Computed values

Formula	Space group	Case	Method	Result
SnPtSm(101)	Pnma	Sm₂Pt-terminated, with Sn beneath	r²SCAN	outer atoms move out from slab middle (Pt) -0.51 Å
wurtzite CdS(213̄0)	-	CdS-terminated, with CdS beneath	r2SCAN+rVV10	outer atoms move out from slab middle (Cd) -0.54 Å; outer atoms move out from slab middle (S) 0.14 Å
SrBiTaO6	P-31c	(0001) surface, ending in half a plane of Sr over 3 O	r²SCAN	outer atoms move out from slab middle (Sr) -0.55 Å
Al₂Zn₂La(101)	I4/mmm	terminated by a half layer of La, with Al beneath	r²SCAN	outer atoms move out from slab middle (La) -0.17 Å
Ir₃MnBa₂O₁₂(0001)	R3̄m	terminated by a half layer of Mn, with Ba beneath	r²SCAN	outer atoms move out from slab middle (Mn) -0.52 Å
KCd4As3	R-3m	(10-14) surface, ending in Cd over Cd and As	r2SCAN+rVV10	outer atoms move out from slab middle (Cd) -0.45 Å
TaNb2C3	C2/m	(001) surface, ending in half a plane of Nb over 3 C	r²SCAN	outer atoms move out from slab middle (Nb) -0.31 Å
cotunnite-type CaH2	Pnma	(001) surface, ending in H over Ca	r²SCAN	outer atoms move out from slab middle (H) -0.14 Å
In₄Ba(001)	I4/mmm	terminated by a half layer of Ba, with In beneath	r²SCAN	outer atoms move out from slab middle (Ba) -0.48 Å
MnPtTeO6	P-31c	(0001) surface, ending in half a plane of Mn over 3 O	r2SCAN+U	outer atoms move out from slab middle (Mn) -0.86 Å
C₁₀H₁₃O₁₁Pr(100)	P1̄	terminated by H (out of CH₂O₂), with H (out of 3 H), 2 O, a half layer of O, 2 H (out of 3 H), H, CHO₂ (out of CH₂O₂) and O beneath	r2SCAN+rVV10	outer atoms move out from slab middle (H) -0.27 Å
NiCuSb2	P-3m1	(10-11) surface, ending in half a plane of Ni over Sb	r²SCAN	outer atoms move out from slab middle (Ni) -0.52 Å
Ag₅PtLa₆(100)	Cmmm	Ag5PtLa6-terminated, with Ag5PtLa6 beneath	r²SCAN	outer atoms move out from slab middle (Pt) -0.37 Å
Be2(BO3)F	R-3c	(0001) surface, ending in half a plane of F over Be	r²SCAN	outer atoms move out from slab middle (F) -0.01 Å
BiAuOTe	P4/nmm	(111) surface, ending in half a plane of Au over Bi	r²SCAN	outer atoms move out from slab middle (Au) -0.74 Å
Gd₂OSe₂(100)	Pnma	Se-terminated, with Gd beneath	r²SCAN	outer atoms move out from slab middle (Se) 0.01 Å